Computed values

Task: estimate the HSE06 result for KHgCo2Cl8 (P-1).
Answer: sizes of the largest moments within atomic spheres (Co) 2.72 μB and sizes of the largest moments within atomic spheres (Cl) 0.20 μB

Q: What does HSE06 give for Ba5Pt2GaO11 (Pnma)?
A: The sizes of the largest moments within atomic spheres (Pt) is 0.33 μB and the sizes of the largest moments within atomic spheres (O) is 0.20 μB.

Q: What does HSE06 give for RbNa2PdO2 (Pnnm)?
A: The sizes of the largest moments within atomic spheres (Pd) is 0.52 μB and the sizes of the largest moments within atomic spheres (O) is 0.20 μB.

Task: estimate the HSE06 result for CaBiNiO5 (P2_1/c).
Answer: sizes of the largest moments within atomic spheres (Ni) 2.02 μB and sizes of the largest moments within atomic spheres (O) 0.25 μB